First-principles data

PBEsol0 predicts that ordered Rb₀.₅K₀.₅InSbH in Pm (remark: doubtful: it includes the strain energy of another functional's geometry) has a formation energy referenced to the R3m phases of KInSbH and RbInSbH of 0.265 meV per atom.